Simulation summary

crystal  case  method  remark  ¹¹⁵In nuclear quadrupole coupling constant (C_Q) [MHz]  asymmetry ηQ of the quadrupole coupling tensor
a-InGaZnO4 at a low density of 4.75 g/cm³  In atom (bonded to 5 O at 2.00 to 2.43 Å), defect-free, quenched sample 6  r²SCAN  such values missed their lab check, which had only other elements; a learned potential made the glass  -343  0.60